DFT results

Compound	Case	Theory	Electron work function [eV]
VZrTe4	freestanding sheet	r2SCAN+rVV10	5.3